Calculated properties

We ran r2SCAN on Ag_i in CuGe12Si16P3 (No. 1) and found that its V(host + one Ag atom) − V(host) is 21.3 Å³ and its change in total magnetic moment of the cell on adding one Ag atom is 0.00 Bohr magnetons.